Computed values

Calculations on a K atom occupying a Sb lattice site ($\mathrm{K_{Sb}}$) in stibnite Sb$_{2}$S$_{3}$ (#62) (on the 4c site with 6 S neighbours at a mean 2.84 Å) with r²SCAN+rVV10 yield a distance from the K atom to its nearest neighbour, S (charge 0) of 2.96 Å, a displacement of the K atom from the lattice site (charge 0) of 0.73 Å, a distance from the K atom to its nearest neighbour, S (charge -2) of 3.01 Å and a displacement of the K atom from the lattice site (charge -2) of 0.55 Å.